formula & symmetry & case & theory & remark & result \\
\hline
ordered Sn$_{0.5}$Si$_{0.5}$P & I$\bar{4}$2d & - & HSE06 hybrid DFT & - & volume 21.4 Å³ per atom \\
Al$_2$ZnTe$_4$ & P4/nbm & - & MS2 & - & calculated band gap 0.00 eV \\
chalcopyrite MgGeP$_2$ & - & under biaxial strain of +2% in the (100) plane, other dimensions fixed & HISS+SOC & without LO-TO splitting & top optical phonon 386 cm⁻¹ \\
ZnCo$_4$ & I4/m & pressure: 8 GPa & PET-OMat-S (machine-learned potential) & - & lowest optical phonon at the zone centre (negative if imaginary) 185.5 cm⁻¹ \\
ScAuCu & Cmcm & - & HSE06 hybrid DFT & - & density of states within about 0.2 eV of the Fermi level 0.388 states/eV per atom \\
WRhCu4 & F-43m & - & HSE06 hybrid DFT & - & calculated band gap 0.00 eV \\
Hg3Zn4S7 & I-4m2 & - & PBEsol+D3 & - & calculated smallest direct gap 0.885 eV \\
TlLiS & P3m1 & shear strain of +2.25% between the [0001] and [1$\bar{1}$00] directions & HSEsol & - & calculated band gap 1.80 eV \\
MgTe & R$\bar{3}$m & uniaxial [11$\bar{2}$0] strain of -3% & r2SCAN+D4 & - & energy relative to the unstrained cell 3.654 meV/atom; uniaxial stress, positive in tension -1.191 GPa \\
SrPtSi2 & R-3m & - & PET-OMat-S (machine-learned potential) & - & lowest optical phonon at the zone centre (negative if imaginary) 86.07 cm⁻¹ \\
CdPtH6 & R-3 & on the lattice of PdPtH6 & SevenNet-l3i5 (machine-learned potential) & - & lowest optical phonon at the zone centre (negative if imaginary) 51.46 cm⁻¹ \\
CoMo & P4/mmm & -1% equibiaxial strain in (001) & PET-OMat-S (machine-learned potential) & without LO-TO splitting & top optical phonon 236 cm⁻¹ \\